Compound	Symmetry	Case	Method	Average nearest-neighbor outward relaxation at the defect site [Å]	max. displacement of host atoms [Å]
SnSi2Ge3	P-4m2	neutral Ge vacancy (site 4 of 4), 24-atom cell	r2SCAN meta-GGA	-0.338	0.357
Pt2Cu5Zn	Pbam	neutral Zn vacancy, 32-atom cell	r2SCAN meta-GGA	-0.034	0.059